{"compound": "Al₂O₆SrZr", "space_group": "R32", "system": "at p = 4 GPa", "method": "MACE-MPA-0 (machine-learned potential)", "volume [A^3/atom]": 10.3}
{"compound": "C₃GeTi₄", "space_group": "P4̄3m", "method": "r²SCAN+rVV10", "volume [A^3/atom]": 15.3}
{"compound": "MgMo4Al", "space_group": "C2/m", "method": "r2SCAN", "volume [A^3/atom]": 16.1}
{"compound": "Ge₄Se₄Sn₃Te₃", "space_group": "R3m", "method": "SevenNet-0 (machine-learned potential)", "volume [A^3/atom]": 28.0}